r2SCAN with HSE06's shift run on amorphous SiSrOxNy (Si:Sr = 93:7, O:N = 10:90) (remark: a learned potential made the glass) finished: calculated band gap energy by the Tauc method = 4.617 eV, refractive index at 633 nm = 1.990
r2SCAN with HSE06's shift run on amorphous AlSiOxNy (Al:Si = 50:50, O:N = 92:8) (remark: a learned potential made the glass) finished: calculated band gap energy by the Tauc method = 5.927 eV, refractive index at 633 nm = 1.602
r2SCAN with HSE06's shift run on amorphous Nb61La39 oxide (remark: a learned potential made the glass) finished: calculated band gap energy by the Tauc method = 4.579 eV, refractive index at 633 nm = 2.093
r2SCAN with HSE06's shift run on amorphous Sn0.44In0.29Zn0.17W0.1O1.785 (remark: a learned potential made the glass) finished: calculated band gap energy by the Tauc method = 2.762 eV, refractive index at 633 nm = 2.089
r2SCAN with HSE06's shift run on amorphous Ti0.15Bi0.09Si0.05Te0.71O1.955 (remark: a learned potential made the glass) finished: calculated band gap energy by the Tauc method = 3.627 eV, refractive index at 633 nm = 2.213
r2SCAN with HSE06's shift run on amorphous Ge37As30S33 (remark: a learned potential made the glass; this method failed a lab check: Tauc gap, between like materials) finished: calculated band gap energy by the Tauc method = 0.913 eV
r2SCAN with HSE06's shift run on amorphous Ge0.23Te0.2Se0.57 (remark: a learned potential made the glass; this method failed a lab check: Tauc gap, between like materials) finished: calculated band gap energy by the Tauc method = 1.376 eV
r2SCAN with HSE06's shift run on amorphous Ge0.4Sb0.14Te0.46 (remark: a learned potential made the glass; this method failed a lab check: Tauc gap, between like materials) finished: calculated band gap energy by the Tauc method = 0.460 eV
r2SCAN with HSE06's shift run on amorphous Si0.84Zn0.16O1.84 (remark: a learned potential made the glass) finished: calculated band gap energy by the Tauc method = 5.587 eV, refractive index at 633 nm = 1.510
r2SCAN with HSE06's shift run on amorphous Ti0.63Hf0.27Mg0.1O1.9 (remark: a learned potential made the glass) finished: calculated band gap energy by the Tauc method = 4.100 eV, refractive index at 633 nm = 2.280
r2SCAN with HSE06's shift run on amorphous As0.31Te0.53Se0.16 (remark: a learned potential made the glass; this method failed a lab check: Tauc gap, between like materials) finished: calculated band gap energy by the Tauc method = 0.737 eV
r2SCAN with HSE06's shift run on amorphous Si0.66Sr0.21Ge0.13O1.79 (remark: a learned potential made the glass) finished: calculated band gap energy by the Tauc method = 5.951 eV, refractive index at 633 nm = 1.579
r2SCAN with HSE06's shift run on amorphous Sn0.47Ge0.3In0.23O1.885 (remark: a learned potential made the glass) finished: calculated band gap energy by the Tauc method = 2.560 eV, refractive index at 633 nm = 2.005
r2SCAN with HSE06's shift run on amorphous Sb30Ge6Se57Te7 (remark: a learned potential made the glass; this method failed a lab check: Tauc gap, between like materials) finished: calculated band gap energy by the Tauc method = 1.388 eV
r2SCAN with HSE06's shift run on amorphous Zr0.84Ti0.11Hf0.05O2 (remark: a learned potential made the glass) finished: calculated band gap energy by the Tauc method = 4.477 eV, refractive index at 633 nm = 2.201
r2SCAN with HSE06's shift run on amorphous AlYSiBaOxNy (Al:Y:Si:Ba = 39:26:18:17, O:N = 59:41) (remark: a learned potential made the glass) finished: calculated band gap energy by the Tauc method = 3.747 eV, refractive index at 633 nm = 1.970
r2SCAN with HSE06's shift run on amorphous HfAlScOxNy (Hf:Al:Sc = 74:17:9, O:N = 83:17) (remark: a learned potential made the glass) finished: calculated band gap energy by the Tauc method = 4.226 eV, refractive index at 633 nm = 2.178
r2SCAN with HSE06's shift run on amorphous SiSrOxNy (Si:Sr = 84:16, O:N = 43:57) (remark: a learned potential made the glass) finished: calculated band gap energy by the Tauc method = 4.824 eV, refractive index at 633 nm = 1.830
r2SCAN with HSE06's shift run on amorphous Ta93Si7 oxide (remark: a learned potential made the glass) finished: calculated band gap energy by the Tauc method = 4.722 eV, refractive index at 633 nm = 2.053
r2SCAN with HSE06's shift run on amorphous Ti58Zr26Ta16 oxide (remark: a learned potential made the glass) finished: calculated band gap energy by the Tauc method = 4.134 eV, refractive index at 633 nm = 2.293
r2SCAN with HSE06's shift run on amorphous Al0.71B0.2Si0.09O1.545 (remark: a learned potential made the glass) finished: calculated band gap energy by the Tauc method = 6.094 eV, refractive index at 633 nm = 1.615
r2SCAN with HSE06's shift run on amorphous Si37Ge27Te36 (remark: a learned potential made the glass; this method failed a lab check: Tauc gap, between like materials) finished: calculated band gap energy by the Tauc method = 0.782 eV
r2SCAN with HSE06's shift run on amorphous SiYOxNy (Si:Y = 72:28, O:N = 90:10) (remark: a learned potential made the glass) finished: calculated band gap energy by the Tauc method = 5.777 eV, refractive index at 633 nm = 1.701
r2SCAN with HSE06's shift run on amorphous Ge0.5Te0.21Se0.29 (remark: a learned potential made the glass; this method failed a lab check: Tauc gap, between like materials) finished: calculated band gap energy by the Tauc method = 0.451 eV